With DFT (r2SCAN), we obtain for CaScO2 in R-3m a volume of 12.1 Å³ per atom. Calculations on Mn2IrPd4Zn5 in P4/mmm with DFT (r2SCAN) yield a formation energy of -0.50 eV per atom. With r2SCAN+rVV10, we obtain for NaHgAs in No. 189 a shear modulus of 18 GPa and a Young's modulus of 48 GPa. Calculations on MoCr3H4 in P63/mmc with DFT (r2SCAN) yield a largest atomic moment of 2.28 μB, a magnetisation of 0.47 T and a size of the spin polarisation at Fermi level of 39 %. Calculations on K2Nb3Br9 in C2/m with HSEsol yield a magnetic moment of 0.00 μB per atom. With DFT (r2SCAN), we obtain for Mo2Mn6C3 in No. 164 a volume of 12.4 Å³ per atom. Calculations on AcBiOS2 in No. 129 with vdW-DF3-opt2 yield a density of 7.20 g/cm³ and an energy above competing phases of -4 meV/atom. With r2SCAN+U, we obtain for hexagonal tungsten bronze FeF3 a density of 3.15 g/cm³ and an energy above competing phases of 16 meV/atom. Experiment gives FeF3 (D0_12, R-3c) a density of 3.52 g/cm³.